Calculated properties

Within r2SCAN, the point defect Pd_Zn in B4 zinc(II) oxide (charge state +1, 3 unpaired electrons) is found to have a palladium–oxygen distance for the 3 closest oxygen neighbors of 2.06 Å, a Pd–O bond-stretching force constant (3 nearest O neighbours) of 7.4 eV/Å², a distance between Pd and its 4th closest O neighbour of 2.08 Å and a bond-stretching force constant k between Pd and its 4th closest O atom of 6.8 eV/Å².

Within LDA, polar orthorhombic Hf0.5Zr0.5O2 (space group 29) with a cation-site Ti fraction of 12.5% (+2% biaxial strain relative to the polar phase's (001) plane, lowest-energy orientation for this phase, one Hf14Zr14Ti4O64 SQS cell) (remark: not checked against measurements) is found to have a film energy relative to the polar orthorhombic phase (Pca2_1) film of -12.3 meV per formula unit.

the SiF3-SiH2SiH3 + HO2⁻ reaction in water (Si–Si bond oxidation, silicon cluster model) (1 M etchant, 3 extra explicit solvent waters, competing path to the lowest found, oxidation in multiple steps) was studied in LC-ωPBE-D3(BJ)/SMD//B3LYP-D4 (remark: this method missed its lab check; rough, as a constrained structure stands in for a saddle), where its free energy of activation ΔG_act (25 °C, max. rise from reactants or any prior minimum) equals 62.2 kJ mol⁻¹.

Within rev-vdW-DF2 on r2SCAN+rVV10 geometries, one C atom on free-standing pristine monolayer h-BN (remark: r2SCAN+rVV10 missed the one such barrier measured; bonds of the sheet break open; a trap on the path costs more to leave; the atom probably desorbs more easily than it passes; assumes that the spin changes freely; partly strain, at r2SCAN+rVV10's lattice constant) is found to have a penetration barrier through the sheet from the landing site of 1.61 eV.

One impact of a neutral 50 eV Ar atom on adsorbate-free Cu(111) (polar angle of incidence 30°, impact parameters of 0.53 Å and 1.92 Å with respect to two first-layer Cu atoms, surface temperature 0 K) was studied in r2SCAN molecular dynamics (remark: not checked against measurements; one trajectory, not a mean), where its number of the slab's bonds left broken between the atoms that remain, after relaxing equals 24 and its number of bonds newly made in the slab between the atoms left, after relaxation equals 18.

thermal ALD of Ir on Ir(100) using Ir(acac)(CO)2 and O2 (doses: 10 Pa for 2 s then 100 Pa for 10 s, with 5 s purges, acac: acetylacetonate) was studied in a mean-field microkinetic model on rev-vdW-DF2 (worse than guessing on published processes) (remark: this model missed its lab check; the model has no sink for the precursor's carbon, so any that stays limits growth; etching; that may be false, as this functional puts deposition too far uphill; the outcome rests on a by-product's vapour pressure, which is very unsure; etching may be this functional's error), where its net Ir loading per cycle at T = 400 °C equals -4.1 atoms/nm².

the aqueous oxidation of the Si-H bond of SiH2(SiH3)-H (a cluster model of silicon) by H2O2 with HF (3 further explicit waters, etchant at 1 mol/L, its parts already together, multistep oxidation) was studied in r2SCAN-D4/SMD//B3LYP-D4 (remark: this method missed its lab check; the change with temperature is unreliable), where its per-bond log10 TST rate (rate in s⁻¹) for 1 M preassociated etchant at T = 80 °C equals -3.8.

Ag_i in amorphous La2Si2O7 (net charge +1, mean of the cells) was studied in r2SCAN (remark: a learned potential made the glass), where its Bader net charge q_B of Ag at the top of the migration barrier equals 0.62 e, its total magnetic moment at the transition state of migration equals 0.0 μB, its shortest interatomic distance to Ag at the migration transition state equals 2.17 Å and its E_strain(TS) of the amorphous host, migration equals 1.14 eV.

one sulfur atom on free-standing monolayer hexagonal BN with a 21.8° tilt boundary made of pentagons and heptagons, with B–B bonds (the defect, once relaxed, is different on its two sides, one of which is termed upper) was studied in r2SCAN+rVV10 (remark: r2SCAN+rVV10 missed the one such barrier measured; bonds of the sheet break open; a lower site may be missing; the atom probably desorbs more easily than it passes), where its above-to-below crossing barrier from the landing site equals 4.80 eV and its translocation barrier from the lower-side landing site equals 3.87 eV.

Within HSE06, Zn_Ga-F_O in beta-gallium(III) oxide (charge +1, spin 1/2, on the Ga site with 4 O at a mean 1.84 Å and the O site with 3 Ga at a mean 1.91 Å, about C1 symmetry, nucleus: F with 1 Zn at 2.02 Å and 2 Ga at 2.07 to 2.10 Å, part of the defect, 3.1 Å from the atom with the most spin) (remark: in a test radical the isotropic part was over 25% off the all-electron value) is found to have a ¹⁹F isotropic hfc constant of -4.16 MHz and an anisotropic hf coupling A_aniso of ¹⁹F (A∥ = A_iso + 2A_aniso) of 3.40 MHz.

Within r2SCAN-D4//ωB97X-D3(BJ), the gas-phase ligand exchange Ti(CH3)CpCl2 + Al(CH3)3 → Ti(CH3)2CpCl + Al(CH3)2Cl (remark: not checked against measurements) is found to have a TS enthalpy at 298 K relative to separated reactants (singlet pathway, step 1 of 2) of -23.4 kJ mol⁻¹.

Within r2SCAN, an O atom (bonded to 4 Zn at 1.95 to 2.09 Å) in non-crystalline Ga-Zn oxide of metal composition Ga:Zn = 1:5 (quenched structure 3, no defects) (remark: such values missed their lab check; a learned potential made the glass) is found to have a ¹⁷O quadrupole coupling C_Q (eQV_zz/h) of 3.02 MHz and an electric-field-gradient (EFG) asymmetry η of 0.52.